| Compound | Space group | System | Method | Electron affinity (EA) [eV] |
|---|---|---|---|---|
| orthorhombic HRhS2 | Pmn21, #31 | sheet, 1 ML | rVV10 | 5.01 |
| orthorhombic Sr2PtH6 (1 1 0) surface | Cmce, #64 | 10.3 Å slab | optB88-vdW | 1.76 |
| orthorhombic silver indium selenide (1 0 0) surface | - | 14.6 Å slab | r²SCAN+rVV10 | 4.87 |
| monoclinic strontium zirconate (0 0 1) surface | C2/c, #15 | 11.1 Å slab | HSE06 | 1.41 |